Calculated properties

## gaseous Mo(iPrCp)H, name: hydrido(isopropylcyclopentadienyl)molybdenum
G0W0@ωB97X-D3(BJ)//ωB97X-D3(BJ) results
remark: not checked against measurements; a ground state's spin is unsure
ionisation energy of occupied level 19, counted from the highest, degenerate levels grouped: 15.7 eV
ionisation energy of occupied level 20, counted from the highest, degenerate levels grouped: 17.0 eV
ionisation energy of occupied level 21, counted from the highest, degenerate levels grouped: 17.9 eV
ionisation energy of occupied level 22, counted from the highest, degenerate levels grouped: 18.3 eV
ionisation energy of occupied level 23, counted from the highest, degenerate levels grouped: 19.9 eV
ionisation energy of occupied level 24, counted from the highest, degenerate levels grouped: 22.6 eV

## 2H-WS2 (P63/mmc) with Sn on 4.17% of the W sites (7.7×10²⁰ cm⁻³), bulk layered crystal, periodic array of neutral dopants, at the undoped r2SCAN+rVV10 lattice, no spin-orbit coupling
HSE06 on r²SCAN+rVV10 geometries results
remark: not checked against measurements
computed bandgap of the undoped material: 1.576 eV

## α-Al2O3 in R-3c, rhombohedral, pair made of the O self-interstitial and Ge at the Al position, charge 0, spin 1/2, about C1 symmetry, nucleus: Al with 7 O at 1.87 to 2.12 Å, 2.01 Å from the atom with the most spin
hybrid DFT (HSE06) results
remark: this charge is never the stable one; the isotropic part lacks core polarization
²⁷Al principal hyperfine constant Aii (smallest in magnitude): -27.3 MHz
principal ²⁷Al hyperfine coupling of second-largest magnitude: -28.2 MHz
²⁷Al principal hyperfine constant Aii (largest in magnitude): -30.0 MHz

## amorphous Ga-Zn oxide (Ga:Zn = 5:1), O atom (bonded to 1 Ga and 2 Zn; 3.83 Å from the defect) at an O vacancy with two H 2.7 and 4.2 Å away (charge +2; as one H on metal and a hydroxyl; the missing O was bonded to 3 Ga; the metals nearest to the vacant site are Ga at 2.0 Å, Ga at 2.1 Å, Ga at 2.4 Å, Ga at 2.8 Å and Ga at 3.4 Å)
DFT (r2SCAN) results
remark: not checked against measurements; a learned potential made the glass; without the cell's charged background, about 0.2 eV higher per unit of positive charge; with the core hole its sign may differ
ΔEB(O 1s, initial state) with respect to the pristine-film O average: -0.55 eV
initial-state oxygen 1s core-electron binding energy minus that of the same atom without the defect: -0.13 eV